First-principles data

Q: What does a collision-limit estimate on ωB97M(2)//PBE0-D3(BJ) give for the gas-phase reaction [La(NHMe)3]2 → 2 La(NHMe)3 (remark: not checked against measurements)?
A: The upper-limit estimate of log10(k∞ / s⁻¹) at T = 300 °C is -0.4 and the upper-limit estimate of log10(k∞ / s⁻¹) at T = 400 °C is 2.4.

Q: What does a collision-limit estimate on ωB97M(2)//PBE0-D3(BJ) give for the gas-phase reaction Ti(hmds)(OMe)3 → Ti(OMe)3 + hmds (hmds: bis(trimethylsilyl)amido) (remark: not checked against measurements)?
A: The upper-limit estimate of log10(k∞ / s⁻¹) at T = 200 °C is -20.1, the upper-limit estimate of log10(k∞ / s⁻¹) at T = 300 °C is -12.8 and the upper-limit estimate of log10(k∞ / s⁻¹) at T = 400 °C is -7.6.

Task: estimate the result of a collision-limit estimate on ωB97M(2)//PBE0-D3(BJ) for the gas-phase reaction Hf(NHMe)(OMe)3 → Hf(OMe)3 + NHMe (remark: not checked against measurements).
Answer: upper-limit estimate of log10(k∞ / s⁻¹) at T = 200 °C -24.5, upper-limit estimate of log10(k∞ / s⁻¹) at T = 300 °C -16.8 and upper-limit estimate of log10(k∞ / s⁻¹) at T = 400 °C -11.4

Task: estimate the result of a collision-limit estimate on PBE0-D3(BJ) for the gas-phase reaction AlMeCl2(PMe3) → AlMeCl2 + PMe3 (remark: not checked against measurements).
Answer: upper-limit estimate of log10(k∞ / s⁻¹) at T = 200 °C 3.6, upper-limit estimate of log10(k∞ / s⁻¹) at T = 300 °C 6.2 and upper-limit estimate of log10(k∞ / s⁻¹) at T = 400 °C 8.1

Q: What does a collision-limit estimate on PBE0-D3(BJ) give for the gas-phase reaction Ga(C5Me5) → Ga + C5Me5 (remark: not checked against measurements)?
A: The upper-limit estimate of log10(k∞ / s⁻¹) at T = 200 °C is -17.9, the upper-limit estimate of log10(k∞ / s⁻¹) at T = 300 °C is -11.8 and the upper-limit estimate of log10(k∞ / s⁻¹) at T = 400 °C is -7.5.

Q: What does a collision-limit estimate on r2SCAN-D4//PBE0-D3(BJ) give for the gas-phase reaction W(CO)5(NMe3) → W(CO)5 + NMe3 (remark: not checked against measurements)?
A: The upper-limit estimate of log10(k∞ / s⁻¹) at T = 200 °C is 2.4, the upper-limit estimate of log10(k∞ / s⁻¹) at T = 300 °C is 5.2 and the upper-limit estimate of log10(k∞ / s⁻¹) at T = 400 °C is 7.2.

Task: estimate the result of a collision-limit estimate on ωB97M-V//PBE0-D3(BJ) for the gas-phase reaction [Ag(iPr-amd)]2 → 2 Ag(iPr-amd) (iPr-amd: N,N'-diisopropylacetamidinato) (remark: not checked against measurements).
Answer: upper-limit estimate of log10(k∞ / s⁻¹) at T = 200 °C -11.0, upper-limit estimate of log10(k∞ / s⁻¹) at T = 300 °C -5.3 and upper-limit estimate of log10(k∞ / s⁻¹) at T = 400 °C -1.4

Q: What does a collision-limit estimate on r2SCAN-D4//PBE0-D3(BJ) give for the gas-phase reaction Ga(SiCl3)Cl2 → GaCl2 + SiCl3 (remark: not checked against measurements)?
A: The upper-limit estimate of log10(k∞ / s⁻¹) at T = 400 °C is -0.6.

Q: What does a collision-limit estimate on ωB97M(2)//PBE0-D3(BJ) give for the gas-phase reaction Cu(iPr-amd)2 → Cu(iPr-amd) + iPr-amd (iPr-amd: N,N'-diisopropylacetamidinato) (remark: not checked against measurements)?
A: The upper-limit estimate of log10(k∞ / s⁻¹) at T = 300 °C is -2.0 and the upper-limit estimate of log10(k∞ / s⁻¹) at T = 400 °C is 1.4.

Q: What does a collision-limit estimate on r2SCAN-D4//PBE0-D3(BJ) give for the gas-phase reaction Zr(OMe)4(NMe3) → Zr(OMe)4 + NMe3 (remark: not checked against measurements)?
A: The upper-limit estimate of log10(k∞ / s⁻¹) at T = 200 °C is 10.4, the upper-limit estimate of log10(k∞ / s⁻¹) at T = 300 °C is 11.7 and the upper-limit estimate of log10(k∞ / s⁻¹) at T = 400 °C is 12.6.

Task: estimate the result of a collision-limit estimate on ωB97M-V//PBE0-D3(BJ) for the gas-phase reaction Y(Me-amd)3 → Y(Me-amd)2 + Me-amd (Me-amd: N,N'-dimethylacetamidinato) (remark: not checked against measurements).
Answer: upper-limit estimate of log10(k∞ / s⁻¹) at T = 200 °C -33.0, upper-limit estimate of log10(k∞ / s⁻¹) at T = 300 °C -23.7 and upper-limit estimate of log10(k∞ / s⁻¹) at T = 400 °C -17.1